r2SCAN gives ordered In0.2Ga0.8Sb0.4As0.6 (space group Imm2, No. 44) an enthalpy of formation of -0.3 eV/atom.
PET-OMat-S (machine-learned potential) gives MnFe5Ga6 (space group Immm, No. 71) (remark: not the ground state) a K0 of 96 GPa.
evGW0@PBEsol gives V2MoO8 (space group Cmm2) (+1.5% uniaxial strain along [100]) (remark: doubtful: differences from other cells or methods may come from unequal k-meshes, smearings or other settings) a calculated band-gap energy of 2.4 eV.
RS-DDH predicts that Ga2Si2O7 (space group C2/m, No. 12) (uniaxially strained by -2.4% along [001]) has a calculated minimum direct band gap of 6.768 eV.